gas-phase reaction MoCl₂I⁻ → MoCl₂⁻ + I by ωB97M-V//ωB97X-D3(BJ) (remark: not checked against measurements) -> 0 K dissociation energy 2.88 eV
gas-phase dissociation ZrCl(NMe2)2⁺ → ZrCl(NMe2) + NMe2⁺ by ωB97M-V//ωB97X-D3(BJ) (remark: not checked against measurements; a ground state's spin is unsure; the ion is taken intact, though it has a lower isomer) -> 0 K dissociation energy 6.92 eV
gas-phase reaction SbClBr₂⁻ → SbClBr⁻ + Br by ωB97M-V//ωB97X-D3(BJ) (remark: not checked against measurements; a ground state's spin is unsure) -> 0 K dissociation energy 2.80 eV
gas-phase fragmentation [W(CO)₅(N₂)]⁺ → [W(CO)₄(N₂)]⁺ + CO by ωB97M-V//ωB97X-D3(BJ) (remark: not checked against measurements; far from the other functionals) -> 0 K dissociation energy 1.74 eV
gas-phase reaction SnOF₂⁻ → SnF₂⁻ + O by ωB97M-V//ωB97X-D3(BJ) (remark: not checked against measurements) -> 0 K dissociation energy 3.85 eV
the gas-phase dissociation PH2(NEtMe)⁺ → PH2⁺ + NEtMe by ωB97M-V//ωB97X-D3(BJ) (remark: not checked against measurements) -> 0 K dissociation energy 4.73 eV
I⁻ formation from gas-phase AlH₂I⁻ by neutral loss of AlH₂ by ωB97M-V//ωB97X-D3(BJ) (remark: not checked against measurements) -> 0 K dissociation energy 1.46 eV
the gas-phase dissociation GeOF2⁺ → GeF2 + O⁺ by ωB97M-V//ωB97X-D3(BJ) (remark: not checked against measurements) -> 0 K dissociation energy 5.14 eV
gas-phase dissociation c-C5F8⁺ → C5F7⁺ (SMILES F[C]1C(F)=C(F)C(F)(F)C1(F)F) + F, parent molecule: octafluorocyclopentene by ωB97M-V//ωB97X-D3(BJ) (remark: not checked against measurements) -> 0 K dissociation energy 2.19 eV
the gas-phase dissociation SiH2(NMe2)⁻ → SiH2⁻ + NMe2 by ωB97M-V//ωB97X-D3(BJ) (remark: not checked against measurements) -> 0 K dissociation energy 3.05 eV
reaction GeCl₃I⁺(g) → GeCl₂I(g) + Cl⁺(g) by ωB97M-V//ωB97X-D3(BJ) (remark: not checked against measurements) -> 0 K dissociation energy 6.82 eV
gas-phase dissociation Mo(vinyl)F5⁺ (rearranged) → MoF5 + C2H3⁺ by ωB97M-V//ωB97X-D3(BJ) (remark: not checked against measurements; far from the other functionals) -> 0 K dissociation energy 1.57 eV